Computed values

Compound & Space group & System & Method & Remark & Volume per atom [Å^3/atom] \\
\hline
orthorhombic Ho$_{6}$Co$_{2}$In & #71 & - & DFT (PBE) & - & 25 \\
GeSb2Se2Te2 & I-4m2 & - & PET-OMAD-S (machine-learned potential) & - & 29 \\
B20 CoSi & P213 & - & DFT (PBEsol) & - & 11 \\
rhombohedral Mg$_{2}$SSe & #160 & under 3 GPa & MACE-MPA-0 (machine-learned potential) & - & 24 \\
Mn2PdCdSb2 & R3m & - & PET-OMat-S (machine-learned potential) & not the ground state & 23 \\
VMoN2 & P-3m1 & - & DFT (PBEsol) & - & 9 \\
trigonal SiGe$_{11}$ & #156 & [11-20] axis strained uniaxially by +0.75% & Tersoff (force field) & - & 22 \\
monoclinic WMoS$_{4}$ & #6 & +0.5% equibiaxial strain in (001) & PBE+D3(BJ) & - & 17 \\